DFT results

When the coincidence interface of tetragonal MoSi2(110) with N-terminated wurtzite AlN(000-1) (commensurate 4:9 interface supercell, rotated 0.1°, AlN strained -2.8%/-3.1%) is calculated with DFT-PBEsol (remark: not checked against measurements; an idealized interface; a lower structure may exist), the work of cleaving inside the MoSi2, leaving its interfacial layer attached is 3.52 J/m2.

When the coincidence interface of tetragonal MoSi2(110) with Ti(0001) (matched at 4:9 surface cells, rotated by 0.1°, Ti strained by 2.8% and 2.5%) is calculated with r²SCAN+rVV10 (remark: not checked against measurements; an idealized interface), the work of cleaving inside the MoSi2, leaving its interfacial layer attached is 4.29 J/m2.

When the coincidence interface of tetragonal MoSi2(110) with bcc Ta(110) (heterointerface cell of 3:7 surface cells at 24.7°, Ta lattice strained to fit by 1.4% and -3.1%) is calculated with DFT-r2SCAN (remark: not checked against measurements; an idealized interface), the work of cleaving inside the MoSi2, leaving its interfacial layer attached is 3.89 J/m2.

When the coincidence interface of tetragonal MoSi2(110) with β-Si3N4(0001) (commensurate 3:1 interface supercell, rotated 29.9°, Si3N4 strained 3.1%/2.8%) is calculated with r²SCAN+rVV10 (remark: not checked against measurements; an idealized interface; a lower structure may exist), the work of cleaving inside the MoSi2, leaving its interfacial layer attached is 4.10 J/m2.

When the coincidence interface of tetragonal MoSi2(110) with Ta-terminated WC-type TaN(0001) (matched at 4:9 surface cells, rotated by 0.1°, TaN strained by 2.8% and 2.5%) is calculated with DFT-PBEsol (remark: not checked against measurements; an idealized interface), the work of cleaving inside the MoSi2, leaving its interfacial layer attached is 4.15 J/m2.

We ran DFT-PBEsol on the coincidence interface of tetragonal MoSi2(110) with N-terminated TiN(111) (commensurate 4:9 interface supercell, rotated 0.1°, TiN strained 0.9%/0.6%) (remark: not checked against measurements; an idealized interface; a lower structure may exist) and found that its work of cleaving inside the MoSi2, leaving its interfacial layer attached is 4.60 J/m2.